First-principles data

* CoHf₂Si₂ [#12]: HSE06 hybrid DFT density of states within about 0.2 eV of the Fermi level 0.430 states/eV per atom
* Ta₂VHfGe₂ [#107]: HSE06 hybrid DFT density of states within about 0.4 eV of the Fermi level 0.318 states/eV per atom
* Ti3Sb [Pm-3n], Sn substituting for Sb, 1 in 8: DFT-LDA density of states within about 0.4 eV of the Fermi level 1.524 states/eV per atom
* Sc4Cu2ZnAl [R-3m]: HSE06 hybrid DFT computed band gap 0.00 eV